Calculated properties

- Al3InSe4 (space group P6_3mc, no. 186): DD-r2SCANH computed min. direct gap 2.911 eV
- Cd2GeO4 (cadmium orthogermanate) (space group C2/m, no. 12), at the lattice parameters of Cd2SnO4: r2SCANh computed E_gap 1.2 eV [expt.: unstrained Cd2GeO4 (amorphous): optical gap = 3.4 eV]
- HgAg2GeS2Se2 (space group C2, no. 5): MACE-MPA-0 (machine-learned potential) bulk modulus K 44 GPa
- PtRu (space group Pm-3m, no. 221): DFT-HSE06 D(E) averaged from about 0.2 eV below to about 0.2 eV above E_F 0.854 states/eV per atom, avg. Fermi velocity v_F 6.289 10⁵ m/s